{"compound": "Ra2SrWO6", "space_group": "C2/m", "method": "DFT-r2SCAN", "net moment [μB/atom]": 0.00}
{"compound": "K2LiV3O9", "space_group": "Pna2_1", "method": "r2SCAN+U", "volume [Å³/atom]": 15.5}
{"compound": "TiVF6", "space_group": "R3", "method": "r2SCAN+U", "net moment [μB/atom]": 0.38}
{"compound": "Li2Ba6Cd2S9", "space_group": "P-3m1", "method": "r2SCAN+rVV10", "volume [Å³/atom]": 28.1}
{"compound": "RbNiO2", "space_group": "C2/m", "method": "DFT-HSE06", "calculated least direct gap [eV]": 3.08}
{"compound": "NaVMoCl6", "space_group": "P312", "method": "r2SCAN+U+rVV10", "net moment [μB/atom]": 0.67}
{"compound": "Li4Eu3GeAs2", "space_group": "R-3m", "method": "r2SCAN+rVV10", "remark": "the magnetic order is undecided", "largest atomic moment [μB]": 6.90, "magnetisation [T]": 0.00, "size of the spin polarisation at Fermi level [%]": 0.0, "lead of parallel spins over the best other order [meV per magnetic atom]": -4}
{"compound": "CaCu3Pt4O12", "space_group": "Im-3", "method": "DFT-PBE", "calculated least direct gap [eV]": 0.33}
{"compound": "LuSc3(BO3)4", "space_group": "R32", "method": "DFT-r2SCAN", "density [g/cm³]": 4.24, "energy above competing phases [meV/atom]": 27, "cohesive energy [eV/atom]": 7.02}
{"compound": "Tl3Ag5Se4", "space_group": "Pm", "method": "DFT-PBE", "volume [Å³/atom]": 25.8}
{"compound": "Li3Ba3Pb2Bi", "space_group": "P-6m2", "system": "without spin polarization", "method": "DFT-r2SCAN", "energy of formation [eV/atom]": -0.72}
{"compound": "Rb2La2Ti3O10", "space_group": "I4/mmm", "method": "DFT-HSE06", "calculated band gap [eV]": 3.51}
{"compound": "pyrochlore La2Hf2O7", "method": "r2SCANh", "net moment [μB/atom]": 0.00}
{"compound": "CrZrF6", "space_group": "I4/mmm", "method": "r2SCAN+U", "net moment [μB/atom]": 0.00}
{"compound": "NaNiFeO4", "space_group": "P2/m", "method": "DFT-r2SCAN", "density [g/cm³]": 4.33, "energy above competing phases [meV/atom]": 33, "cohesive energy [eV/atom]": 4.53, "states at Fermi level [per eV per atom]": 0.03}
{"compound": "ZrNbF6", "space_group": "Fm-3m", "method": "DFT-PBE", "energy of formation [eV/atom]": -3.07}